Calculated properties

Task: estimate the r2SCAN+rVV10 result for CdP4 [P21/c].
Answer: total magnetic moment per atom 0.00 μ_B/atom

Q: What does r²SCAN give for Mg6TlIn3 [P2_1/m]?
A: The total magnetic moment per atom is 0.00 μ_B/atom.

Task: estimate the HSE06 result for Mg2VN3 [Cmc21].
Answer: total magnetic moment per atom 0.00 μ_B/atom

Q: What does r2SCAN+U give for AuCrO4 [P-1]?
A: The total magnetic moment per atom is 0.00 μ_B/atom.

Q: What does r²SCAN give for Ra3Lu4O9 [R-3]?
A: The total magnetic moment per atom is 0.00 μ_B/atom.

Task: estimate the r2SCAN+rVV10 result for ZrSeS2 [P2_1/m].
Answer: total magnetic moment per atom 0.00 μ_B/atom

Task: estimate the HSE06+D3 result for Sb2SiTe4 [R-3m].
Answer: total magnetic moment per atom 0.00 μ_B/atom

Q: What does r²SCAN give for Fe8Al3 [R-3m]?
A: The total magnetic moment per atom is 1.77 μ_B/atom.

Task: estimate the r²SCAN result for Ga3VO7 [R3m].
Answer: total magnetic moment per atom 0.00 μ_B/atom

Q: What does HSE06 give for AgSnON [Pmc2_1]?
A: The total magnetic moment per atom is 0.00 μ_B/atom.

Task: estimate the r²SCAN result for CrTi2Se4 [C2/m].
Answer: total magnetic moment per atom 0.86 μ_B/atom

Q: What does HSE06 give for Ca5Sn3O [I4/mcm]?
A: The total magnetic moment per atom is 0.00 μ_B/atom.